DFT results

| compound | case | theory | volume per cation [Å3] | ratio of lattice constants c/a | mean u parameter |
|---|---|---|---|---|---|
| Be and Ti co-doped wurtzite GaN (8.33% and 8.33% of cation sites, respectively) | zero external stress, random alloy modelled by one Ga₄₀Be₄Ti₄N₄₈ SQS | r2SCAN+rVV10 | 22.17 | 1.620 | 0.3780 |